Relaxed structures from a DFT study of these cases:
- B on Si's site with added H near the interface of SiO2 on Si(001)
- B on Si's site near the interface of SiO2 on Si(001)

They can include metastable forms and reference structures, such as a clean host or a free molecule. Learned potentials proposed many of the starting structures, and made any amorphous part.

A periodic cell (BH7O86Si165, charge +2), relaxed in r2SCAN:
259
Lattice="12.1738 0 0 0 12.1738 0 -0.3008 0.1299 29.8115" pbc="T T T"
O 0.956 8.311 0.014
O 5.964 6.07 0.092
Si 9.368 11.231 0.122
O 3.81 1.392 0.227
Si 2.453 8.937 0.384
Si 2.262 0.921 0.529
O 10.408 10.051 0.49
Si 4.472 5.551 0.597
Si 7.458 6.619 0.641
Si 11.718 7.657 0.626
Si 7.114 10.57 0.618
Si 5.298 1.926 0.672
Si 11.897 3.91 0.717
Si 9.546 3.271 0.884
O 9.901 0.27 1.044
Si 2.32 10.977 1.695
Si 3.513 7.333 1.828
Si 6.112 0.08 1.922
Si 1.103 2.441 1.947
Si 7.195 8.588 1.922
Si 10.898 9.415 1.937
Si 8.404 4.965 2.02
Si 12.094 5.856 2.005
Si 4.814 3.743 2.059
Si 9.658 1.385 2.218
Si 4.17 11.568 3.141
Si 5.319 8.013 3.231
Si 0.506 10.415 3.161
Si 2.913 3.146 3.301
Si 1.756 6.646 3.257
Si 9.023 9.09 3.332
Si 7.794 0.694 3.432
Si 6.632 4.294 3.4
Si 10.227 5.556 3.386
Si 11.57 1.796 3.451
Si 3.541 1.229 4.568
Si 5.977 6.184 4.648
Si 1.117 8.558 4.558
Si 4.744 9.81 4.63
Si 10.861 3.686 4.709
Si 2.348 4.917 4.729
Si 8.432 10.968 4.676
Si 12.114 12.118 4.725
Si 7.193 2.489 4.788
Si 9.632 7.345 4.769
Si 1.763 0.628 6.016
Si 5.318 1.856 6.024
Si 4.184 5.54 6.04
Si 11.503 7.986 6.02
Si 2.92 9.177 5.975
Si 6.579 10.385 6.01
Si 10.245 11.579 6.05
Si 9.042 3.09 6.086
Si 0.502 4.326 6.056
Si 7.781 6.749 6.067
Si 5.971 0.041 7.385
Si 9.647 1.249 7.414
Si 1.123 2.47 7.378
Si 4.755 3.692 7.395
Si 8.405 4.92 7.427
Si 12.077 6.157 7.405
Si 3.547 7.37 7.382
Si 7.183 8.581 7.417
Si 10.863 9.776 7.421
Si 2.346 10.988 7.387
Si 7.793 0.666 8.748
Si 2.933 3.102 8.749
Si 11.468 1.892 8.754
Si 6.576 4.298 8.768
Si 10.244 5.552 8.76
Si 1.733 6.753 8.752
Si 5.363 7.965 8.77
Si 9.018 9.18 8.773
Si 0.51 10.427 8.755
Si 4.151 11.609 8.752
Si -0.095 0.082 10.119
Si 3.541 1.274 10.108
Si 7.197 2.486 10.132
Si 10.87 3.727 10.123
Si 2.341 4.924 10.12
Si 5.955 6.122 10.136
Si 9.6 7.343 10.137
Si 1.106 8.583 10.088
Si 4.761 9.798 10.119
Si 8.416 11.029 10.114
Si 11.45 7.976 11.443
Si 1.714 0.697 11.486
Si 5.354 1.889 11.474
Si 9.029 3.139 11.473
Si 0.541 4.318 11.491
Si 4.142 5.529 11.525
Si 7.775 6.724 11.515
Si 2.919 9.181 11.453
Si 6.578 10.432 11.469
Si 10.235 11.678 11.466
Si 5.978 0.085 12.837
Si 9.669 1.351 12.838
Si -0.067 6.168 12.799
Si 3.51 7.386 12.85
Si 7.134 8.586 12.805
Si 10.814 9.812 12.761
Si 2.308 11.007 12.78
Si 1.156 2.512 12.902
Si 4.754 3.685 12.879
Si 8.389 4.902 12.911
Si 8.962 9.242 14.108
Si 0.461 10.391 14.114
Si 4.116 11.602 14.142
Si 7.818 0.782 14.161
Si 11.473 1.973 14.244
Si 10.31 5.555 14.155
Si 5.322 8.014 14.216
Si 2.988 3.074 14.318
Si 6.54 4.262 14.299
Si 1.707 6.765 14.251
Si 9.658 7.429 15.4
Si 8.364 11.096 15.429
Si 5.886 6.172 15.532
Si -0.133 12.215 15.452
Si 3.599 1.162 15.63
Si 10.977 3.832 15.646
Si 2.313 4.924 15.632
Si 1.031 8.62 15.574
Si 4.712 9.841 15.582
Si 7.163 2.428 15.745
B 0.469 4.767 16.517
Si 7.894 6.604 16.668
Si 1.752 0.269 16.816
Si 6.435 10.95 16.767
Si 10.258 11.442 16.765
Si 8.92 3.596 16.876
Si 11.204 8.457 16.879
Si 2.759 9.496 16.92
Si 5.561 1.064 17.002
Si 4.148 5.617 17.029
O 8.287 5.091 17.136
O 10.705 9.947 17.283
O 2.251 10.98 17.416
O 0.35 5.67 17.496
H 4.622 4.399 17.756
H 9.997 0.128 17.946
O 7.839 7.644 17.915
O 1.232 1.201 18.044
O 6.904 10.181 18.148
O 3.016 8.53 18.233
O 11.324 7.745 18.341
O 9.211 3.058 18.392
Si 4.088 7.363 18.662
Si 11.698 6.244 18.779
Si 7.005 8.702 18.806
O 1.508 3.649 18.876
O 5.504 8.113 18.898
O 10.395 5.352 19
Si 4.782 1.171 19.275
Si 1.737 2.101 19.289
O 3.314 1.839 19.478
H 1.544 4.338 19.548
Si 9.711 4.017 19.61
O 4.653 11.819 19.86
O 0.483 6.238 20.07
O 3.741 6.729 20.141
O 5.788 2.042 20.19
O 7.776 8.816 20.208
O 10.84 3.221 20.411
O 8.469 4.529 20.479
H 2.305 11.01 20.453
O 0.853 1.721 20.591
O 6.117 5.682 20.737
Si 3.621 11.278 21.028
H 2.456 7.944 21.106
O 10.637 0.723 21.233
O 8.129 1.518 21.165
Si 11.577 2.045 21.229
O 8.638 11.134 21.152
Si 4.75 6.291 21.366
Si 7.302 4.891 21.512
Si 8.102 9.663 21.548
Si 6.646 2.009 21.56
Si 0.56 6.883 21.573
Si 9.13 0.379 21.721
O 1.677 8.036 21.663
O 4.211 9.921 21.678
O 11.319 7.544 21.964
O 6.723 3.514 22.142
O 3.499 0.229 22.187
O 4.034 5.138 22.24
O 5.117 7.58 22.254
O 9.239 8.987 22.447
O 6.735 9.734 22.394
O 0.846 5.622 22.549
Si 5.252 9.148 22.63
O 5.962 1.048 22.68
O 11.786 2.615 22.724
O 7.796 5.833 22.734
O 3.929 2.603 23.134
Si 10.427 8.176 23.148
Si 4.419 1.068 23.209
O 9.969 4.53 23.166
O 9.02 0.445 23.335
Si 3.907 4.156 23.527
Si 11.007 3.489 23.837
Si 8.972 5.624 23.828
Si 1.117 5.27 24.102
O 9.775 7.001 24.062
O 11.331 9.092 24.141
O 2.48 4.437 24.222
O 4.96 9.355 24.216
O 11.325 0.218 24.444
Si 9.876 0.909 24.615
O 5.065 4.464 24.626
O 4.296 0.415 24.693
O 10.112 2.502 24.748
O -0.076 4.331 24.685
O 1.212 6.64 24.943
O 1.736 11.966 24.939
O 8.408 5.093 25.24
O 4.794 6.993 25.16
Si 5.434 8.443 25.474
O 7.063 8.44 25.602
Si 0.253 12.108 25.574
Si 3.119 12.243 25.749
Si 4.954 5.54 25.832
Si 11.205 9.321 25.751
O 9.126 0.449 25.947
O 9.609 9.377 26.015
O -0.213 10.685 26.236
Si 1.144 7.331 26.4
O 2.273 8.489 26.48
O 0.331 1.254 26.556
O 11.879 8.07 26.553
Si 8.104 9.23 26.57
O 2.93 1.355 26.732
Si 7.767 5.025 26.712
O 3.694 5.132 26.741
O 6.285 5.662 26.733
O 3.33 10.971 26.723
O 7.496 10.719 26.782
O 4.828 8.924 26.904
O 7.505 3.494 27.152
Si 3.329 9.444 27.238
Si 8.298 12.062 27.185
Si 1.566 1.88 27.438
O 1.397 6.158 27.515
O 1.738 3.5 27.62
O 8.73 5.833 27.749
O 7.267 0.982 27.77
Si 2.475 4.956 27.769
O 8.219 8.455 27.988
Si 7.29 2.477 28.376
O 9.332 11.699 28.377
Si 8.743 7.125 28.754
O 3.003 9.362 28.833
O 1.272 1.177 28.879
H -0.159 4.292 29.128
O 5.891 2.6 29.215
O 3.143 5.156 29.247
H 6.03 10.486 29.185
O 10.266 7.38 29.325
O 8.548 2.761 29.352

A periodic cell (BH7O86Si165, charge +2), relaxed in r2SCAN:
259
Lattice="12.1738 0 0 0 12.1738 0 -0.3008 0.1299 29.8115" pbc="T T T"
O 0.973 8.32 0.015
O 5.978 6.063 0.11
Si 9.377 11.249 0.092
O 3.821 1.389 0.233
Si 2.47 8.946 0.387
Si 2.267 0.934 0.524
O 10.422 10.077 0.478
Si 4.486 5.549 0.623
Si 11.73 7.67 0.623
Si 7.127 10.568 0.612
Si 5.306 1.921 0.691
Si 11.909 3.91 0.728
Si 7.471 6.616 0.657
Si 9.557 3.28 0.889
O 9.895 0.293 1.013
Si 2.329 10.983 1.696
Si 3.527 7.338 1.836
Si 6.124 0.07 1.929
Si 7.209 8.59 1.927
Si 10.906 9.429 1.925
Si 1.112 2.438 1.959
Si 8.416 4.962 2.035
Si 12.106 5.864 2.002
Si 4.825 3.736 2.079
Si 9.665 1.384 2.213
Si 4.183 11.554 3.148
Si 5.336 8.004 3.241
Si 0.521 10.405 3.164
Si 2.926 3.13 3.317
Si 1.772 6.636 3.262
Si 9.043 9.081 3.331
Si 7.811 0.676 3.438
Si 6.649 4.277 3.415
Si 10.247 5.544 3.393
Si 11.58 1.776 3.453
Si 3.555 1.21 4.58
Si 1.133 8.545 4.564
Si 4.759 9.796 4.642
Si 10.875 3.668 4.712
Si 2.361 4.905 4.737
Si 5.993 6.171 4.658
Si 8.449 10.951 4.685
Si -0.047 12.101 4.732
Si 7.208 2.468 4.799
Si 9.651 7.335 4.772
Si 1.781 0.596 6.027
Si 5.337 1.826 6.038
Si 4.202 5.514 6.049
Si 11.523 7.96 6.028
Si 2.939 9.148 5.987
Si 6.599 10.359 6.023
Si 9.063 3.061 6.093
Si 0.52 4.296 6.061
Si 7.802 6.726 6.073
Si 10.264 11.548 6.06
Si 9.665 1.219 7.421
Si 1.14 2.44 7.386
Si 4.775 3.664 7.405
Si 8.425 4.891 7.432
Si 12.096 6.126 7.41
Si 3.569 7.34 7.397
Si 7.205 8.552 7.432
Si 10.882 9.744 7.434
Si 2.361 10.956 7.402
Si 5.987 12.184 7.402
Si 7.818 0.629 8.759
Si 11.491 1.848 8.761
Si 2.956 3.061 8.758
Si 6.601 4.259 8.78
Si 10.268 5.507 8.765
Si 1.754 6.709 8.762
Si 5.39 7.918 8.789
Si 9.043 9.138 8.789
Si 0.53 10.38 8.773
Si 4.171 11.559 8.769
Si 3.561 1.231 10.118
Si 7.226 2.449 10.146
Si 10.893 3.681 10.129
Si 2.364 4.881 10.132
Si 9.629 7.292 10.148
Si 1.124 8.531 10.108
Si 4.777 9.745 10.14
Si 8.436 10.99 10.125
Si -0.076 12.212 10.13
Si 5.989 6.075 10.161
Si 1.74 0.642 11.495
Si 5.384 1.836 11.479
Si 9.064 3.091 11.494
Si 0.566 4.256 11.499
Si 4.168 5.471 11.544
Si 7.821 6.661 11.541
Si 11.473 7.906 11.468
Si 2.938 9.104 11.476
Si 6.602 10.38 11.476
Si 10.256 11.633 11.478
Si -0.043 6.089 12.827
Si 7.17 8.533 12.805
Si 10.82 9.753 12.761
Si 2.333 10.944 12.783
Si 5.998 12.205 12.845
Si 9.695 1.301 12.863
Si 1.179 2.454 12.912
Si 4.789 3.625 12.891
Si 3.526 7.308 12.891
Si 8.457 4.847 12.955
Si 8.976 9.198 14.127
Si 0.474 10.323 14.086
Si 4.14 11.532 14.145
Si 7.833 0.735 14.173
Si 10.387 5.463 14.25
Si 5.365 7.957 14.21
Si 11.505 1.926 14.272
Si 3.026 2.987 14.325
Si 6.582 4.21 14.306
Si 1.729 6.621 14.302
Si 9.695 7.388 15.416
Si -0.105 12.142 15.434
Si 5.937 6.125 15.524
Si 1.052 8.541 15.532
Si 8.367 11.056 15.458
Si 3.604 1.077 15.64
Si 4.765 9.775 15.576
Si 2.364 4.773 15.711
Si 7.177 2.381 15.757
Si 11.106 3.751 15.761
Si 7.93 6.568 16.679
Si 1.774 0.104 16.814
Si 2.81 9.355 16.849
Si 6.436 10.926 16.807
Si 10.279 11.428 16.753
Si 8.965 3.539 16.878
Si 11.223 8.46 16.865
Si 5.55 1.056 17.022
B 0.747 4.241 16.991
Si 4.248 5.519 17.043
H 0.822 6.394 17.002
O 8.327 5.044 17.102
O 10.732 9.938 17.293
O 2.289 10.815 17.359
O 0.481 5.694 17.587
H 4.782 4.319 17.755
H 10.035 0.135 17.923
O 7.854 7.597 17.939
O 0.991 3.446 18.11
O 1.244 0.841 18.159
O 3.03 8.38 18.159
O 6.896 10.142 18.184
O 11.425 7.769 18.336
O 9.206 3.069 18.433
Si 4.128 7.274 18.665
Si 7.021 8.658 18.832
O 10.409 5.385 18.89
Si 11.707 6.291 18.873
O 5.52 8.066 18.926
Si 1.553 2.198 18.972
Si 4.563 1.396 19.2
O 3.172 2.278 19.163
Si 9.642 4.125 19.588
O 4.245 12.074 19.781
O 5.587 2.162 20.195
O 0.416 6.264 20.184
O 3.703 6.723 20.152
O 7.812 8.8 20.226
O 0.764 2.076 20.382
O 8.391 4.717 20.383
O 10.712 3.442 20.538
H 2.106 11.005 20.626
O 6.058 5.743 20.797
O 7.99 1.463 21.034
O 10.594 0.886 21.101
H 2.425 7.92 21.088
O 8.729 11.143 21.1
Si 3.437 11.42 21.058
Si 11.532 2.218 21.171
Si 4.702 6.376 21.412
Si 6.551 2.036 21.492
Si 7.271 4.949 21.509
Si 8.128 9.705 21.537
Si 9.113 0.446 21.616
Si 0.546 6.918 21.672
O 1.701 8.038 21.713
O 4.233 10.146 21.666
O 11.318 7.615 22.043
O 6.76 3.526 22.089
O 3.337 0.383 22.207
O 5.058 7.736 22.191
O 6.737 9.842 22.336
O 4.005 5.269 22.352
O 9.215 9.034 22.503
O 5.868 1.083 22.621
O 0.813 5.659 22.643
Si 5.24 9.294 22.588
O 11.788 2.647 22.709
O 7.786 5.851 22.751
O 9.03 0.543 23.232
Si 4.346 1.151 23.205
O 3.92 2.703 23.169
O 9.978 4.575 23.19
Si 10.4 8.227 23.216
Si 3.887 4.242 23.6
Si 11.004 3.506 23.84
Si 8.96 5.65 23.85
O 9.741 7.037 24.105
Si 1.086 5.293 24.187
O 11.306 9.135 24.212
O 4.976 9.448 24.189
O 2.468 4.496 24.319
O 11.295 0.234 24.446
Si 9.844 0.932 24.565
O 4.256 0.46 24.677
O 10.094 2.519 24.734
O -0.088 4.313 24.733
O 5.058 4.517 24.693
O 1.702 12.005 24.948
O 1.137 6.662 25.029
O 4.807 7.06 25.127
O 8.384 5.106 25.251
Si 5.434 8.517 25.439
O 7.061 8.497 25.59
Si 0.222 12.16 25.588
Si 3.091 12.284 25.747
Si 11.186 9.379 25.819
O 9.053 0.439 25.867
Si 4.955 5.632 25.862
O 9.591 9.432 26.075
O -0.237 10.752 26.285
Si 1.116 7.379 26.472
O 2.26 8.525 26.498
O 0.313 1.318 26.555
O 11.862 8.139 26.637
Si 8.078 9.262 26.599
O 2.914 1.402 26.723
Si 7.751 5.071 26.727
O 3.306 11.015 26.725
O 3.688 5.269 26.781
O 6.29 5.757 26.756
O 7.459 10.745 26.821
O 4.821 8.983 26.872
O 7.455 3.55 27.175
Si 3.324 9.487 27.237
Si 8.285 12.091 27.163
Si 1.557 1.936 27.433
O 1.747 3.557 27.607
O 1.383 6.217 27.595
O 7.278 1.026 27.757
Si 2.474 5.013 27.801
O 8.744 5.857 27.751
O 8.185 8.463 28.005
O 9.338 11.731 28.345
Si 7.289 2.51 28.387
Si 8.744 7.141 28.765
O 3.021 9.386 28.837
O 1.277 1.229 28.877
H -0.146 4.277 29.137
O 5.9 2.606 29.241
H 6.023 10.479 29.193
O 8.561 2.793 29.344
O 3.147 5.152 29.281
O 10.27 7.405 29.325

A periodic cell (BH7O86Si165, charge +2), relaxed in r2SCAN:
259
Lattice="12.1738 0 0 0 12.1738 0 -0.3008 0.1299 29.8115" pbc="T T T"
O 0.981 8.32 0.01
O 5.984 6.065 0.105
Si 9.378 11.248 0.088
O 3.821 1.387 0.225
Si 2.476 8.944 0.395
Si 2.268 0.93 0.53
O 10.427 10.081 0.473
Si 4.494 5.549 0.625
Si 11.738 7.671 0.624
Si 7.13 10.567 0.61
Si 5.306 1.917 0.689
Si 11.914 3.909 0.728
Si 7.475 6.618 0.66
Si 9.563 3.28 0.886
O 9.894 0.299 1.002
Si 2.332 10.981 1.692
Si 3.532 7.335 1.835
Si 6.126 0.069 1.925
Si 7.213 8.591 1.926
Si 10.912 9.43 1.919
Si 1.117 2.435 1.958
Si 8.421 4.962 2.032
Si 12.112 5.864 1.996
Si 4.83 3.733 2.073
Si 9.668 1.384 2.208
Si 4.185 11.553 3.146
Si 5.341 8.004 3.24
Si 0.523 10.407 3.163
Si 2.931 3.13 3.314
Si 1.777 6.635 3.261
Si 9.049 9.083 3.328
Si 7.814 0.675 3.433
Si 11.583 1.774 3.45
Si 6.653 4.276 3.41
Si 10.253 5.545 3.389
Si 3.557 1.21 4.575
Si 1.136 8.545 4.557
Si 4.762 9.796 4.638
Si 10.879 3.668 4.705
Si 2.368 4.905 4.732
Si 5.999 6.17 4.651
Si 8.452 10.951 4.679
Si -0.046 12.101 4.73
Si 7.211 2.467 4.793
Si 9.657 7.335 4.766
Si 1.785 0.597 6.023
Si 5.34 1.825 6.032
Si 4.207 5.516 6.043
Si 11.528 7.962 6.024
Si 2.942 9.15 5.983
Si 6.603 10.358 6.019
Si 9.066 3.06 6.086
Si 0.525 4.296 6.054
Si 7.807 6.725 6.066
Si 10.265 11.549 6.058
Si 9.665 1.22 7.417
Si 1.143 2.441 7.379
Si 4.777 3.664 7.396
Si 8.43 4.891 7.424
Si -0.07 6.127 7.402
Si 3.574 7.341 7.39
Si 7.208 8.55 7.424
Si 10.886 9.745 7.429
Si 2.365 10.957 7.396
Si 5.99 12.182 7.395
Si 7.819 0.628 8.757
Si 11.495 1.848 8.754
Si 2.96 3.063 8.751
Si 6.604 4.26 8.772
Si 10.273 5.508 8.756
Si 1.759 6.71 8.757
Si 5.392 7.92 8.783
Si 9.044 9.134 8.78
Si 0.535 10.381 8.768
Si 4.177 11.56 8.764
Si 3.566 1.234 10.108
Si 7.22 2.451 10.141
Si 10.898 3.683 10.119
Si 2.369 4.882 10.126
Si 9.633 7.293 10.139
Si 1.131 8.534 10.102
Si 4.78 9.745 10.135
Si 8.435 10.984 10.117
Si -0.07 12.215 10.123
Si 5.988 6.074 10.152
Si 1.753 0.643 11.486
Si 5.381 1.845 11.485
Si 9.066 3.093 11.481
Si 0.569 4.258 11.494
Si 4.169 5.472 11.543
Si 7.818 6.664 11.527
Si 11.475 7.909 11.456
Si 2.944 9.106 11.473
Si 6.604 10.38 11.472
Si 10.263 11.619 11.462
Si 9.689 1.29 12.83
Si -0.041 6.096 12.814
Si 7.176 8.53 12.8
Si 10.84 9.754 12.759
Si 2.339 10.948 12.78
Si 5.996 12.208 12.839
Si 1.196 2.454 12.9
Si 4.772 3.632 12.907
Si 8.448 4.846 12.94
Si 3.522 7.306 12.888
Si 8.988 9.196 14.108
Si 0.497 10.313 14.091
Si 4.145 11.544 14.143
Si 7.839 0.737 14.159
Si 11.513 1.891 14.225
Si 10.38 5.465 14.229
Si 5.365 7.954 14.202
Si 6.581 4.215 14.314
Si 1.713 6.638 14.3
Si 3.006 3.016 14.366
Si 9.706 7.393 15.409
Si 8.385 11.057 15.434
Si -0.092 12.136 15.425
Si 5.917 6.126 15.541
Si 1.069 8.535 15.546
Si 3.609 1.085 15.649
Si 4.77 9.775 15.564
Si 11.103 3.712 15.674
Si 2.299 4.826 15.73
Si 7.179 2.371 15.756
Si 7.934 6.559 16.653
Si 10.292 11.416 16.735
Si 1.781 0.101 16.817
Si 9 3.533 16.829
Si 2.829 9.357 16.847
Si 6.467 10.885 16.781
Si 11.259 8.45 16.853
Si 5.569 1.022 17.029
Si 4.207 5.523 17.048
B 0.704 4.311 17.091
O 8.405 5.051 17.097
O 10.735 9.926 17.274
O 2.303 10.815 17.357
O 0.199 5.544 17.582
H 4.732 4.316 17.756
H 10.04 0.12 17.909
O 7.96 7.453 18.05
O 1.042 3.41 18.098
O 6.974 10.04 18.115
O 1.245 0.807 18.18
O 3.09 8.422 18.18
O 9.288 3.117 18.409
O 11.398 7.789 18.359
Si 4.146 7.275 18.664
Si 11.773 6.313 18.823
Si 7.081 8.595 18.834
H 9.461 6.298 18.924
O 5.584 7.997 18.919
Si 1.576 2.17 18.97
O 10.18 5.655 19.121
Si 4.585 1.373 19.203
O 3.19 2.243 19.171
Si 9.581 4.094 19.642
O 4.284 12.056 19.806
O 5.586 2.168 20.203
O 0.395 6.221 20.182
O 3.703 6.747 20.158
O 7.865 8.793 20.227
O 0.784 2.077 20.387
O 8.305 4.593 20.428
O 10.821 3.564 20.459
H 2.116 10.997 20.6
O 6.027 5.712 20.814
O 10.556 0.989 21.046
H 2.399 7.917 21.046
O 7.974 1.501 21.052
Si 11.55 2.275 21.142
O 8.732 11.176 21.076
Si 3.439 11.407 21.061
Si 4.68 6.379 21.423
Si 6.517 2.024 21.518
Si 8.144 9.733 21.527
Si 9.109 0.48 21.601
Si 7.2 4.91 21.568
Si 0.526 6.914 21.658
O 1.669 8.044 21.663
O 4.223 10.13 21.678
O 11.294 7.608 22.023
O 3.313 0.366 22.214
O 6.691 3.502 22.166
O 5.077 7.73 22.198
O 6.74 9.854 22.302
O 3.973 5.275 22.36
O 9.233 9.085 22.506
O 5.844 1.042 22.62
O 0.806 5.674 22.646
Si 5.251 9.293 22.588
O 11.767 2.695 22.682
O 7.759 5.844 22.758
O 9.055 0.547 23.216
Si 4.323 1.134 23.211
O 3.916 2.693 23.161
O 9.952 4.588 23.176
Si 10.399 8.239 23.208
Si 3.867 4.231 23.6
Si 10.985 3.529 23.835
Si 8.942 5.661 23.854
O 9.716 7.054 24.084
Si 1.078 5.3 24.19
O 11.324 9.123 24.205
O 5.003 9.451 24.188
O 2.442 4.468 24.311
O 11.312 0.252 24.436
Si 9.855 0.936 24.56
O 4.25 0.457 24.685
O 10.087 2.527 24.719
O -0.115 4.339 24.729
O 5.039 4.517 24.686
O 1.154 6.663 25.034
O 1.706 11.999 24.958
O 4.809 7.062 25.119
O 8.381 5.114 25.255
Si 5.444 8.514 25.442
O 7.071 8.485 25.592
Si 0.226 12.164 25.591
Si 11.192 9.376 25.814
Si 3.091 12.28 25.762
O 9.064 0.435 25.855
Si 4.944 5.633 25.857
O 9.596 9.422 26.056
O -0.245 10.755 26.276
Si 1.124 7.38 26.48
O 2.268 8.524 26.503
O 0.314 1.321 26.557
O 11.869 8.139 26.633
Si 8.087 9.261 26.597
O 2.913 1.4 26.732
Si 7.745 5.075 26.734
O 6.28 5.753 26.75
O 3.314 11.011 26.735
O 3.672 5.275 26.768
O 7.468 10.745 26.802
O 4.829 8.979 26.872
O 7.455 3.553 27.175
Si 3.334 9.482 27.248
Si 8.292 12.091 27.155
Si 1.556 1.936 27.444
O 1.747 3.557 27.608
O 1.38 6.216 27.6
O 7.287 1.03 27.74
O 8.738 5.868 27.748
Si 2.473 5.013 27.806
O 8.197 8.473 28.006
O 9.341 11.727 28.337
Si 7.293 2.509 28.386
Si 8.749 7.148 28.771
O 3.033 9.379 28.844
O 1.272 1.225 28.881
H -0.145 4.275 29.136
O 5.902 2.596 29.234
H 6.029 10.478 29.188
O 8.565 2.794 29.339
O 3.159 5.153 29.275
O 10.278 7.407 29.32
